According to DFT-PBEsol, a 6-atom Ta cluster on monolayer 1T-HfS2 (lowest form found, unreacted with the surface) (remark: the same calculation in r2SCAN+rVV10 missed its lab check; a much lower form may have been missed; rests on an intact structure that is metastable against reacting with the surface) has a binding energy relative to separate adsorbed clusters of 3 and 3 atoms (positive if bound) of 4.25 eV.

At the r2SCAN+rVV10 level, a supported Ni_6 cluster on θ-TaN(0001) terminated by a complete NH layer at the next N positions (lowest-energy geometry found, no chemical reaction with the support) (remark: this method missed its lab check; a lower flat form between the capping groups may have been missed; a much lower form may have been missed; a larger cell may hold a lower, longer shape; rests on an intact structure that is metastable against reacting with the surface; the program warned about an electronic state; the slab's magnetism may be an artefact; a cluster changed between flat and heaped in this method; an idealized termination) shows a binding energy relative to separate adsorbed clusters of 3 and 3 atoms (positive if bound) of 1.06 eV.

According to DFT-PBEsol, a 6-atom nickel cluster on the bare (001) face of β-Mo₂N (lowest-energy geometry found, no chemical reaction with the support) (remark: the same calculation in r2SCAN+rVV10 missed its lab check; rests on an intact structure that is metastable against reacting with the surface) has a binding energy relative to separate adsorbed clusters of 3 and 3 atoms (positive if bound) of 0.00 eV.

At the r2SCAN+rVV10 level, a cluster of 6 Pd atoms on adsorbate-free tetragonal W₂N(001) isostructural with β-Mo₂N (lowest-energy geometry found, no chemical reaction with the support) (remark: this method missed its lab check; rests on an intact structure that is metastable against reacting with the surface; the slab's magnetism may be an artefact; the surface is metastable, as it has a lower form; the flat form isn't level) shows a binding energy relative to separate adsorbed clusters of 3 and 3 atoms (positive if bound) of 0.70 eV.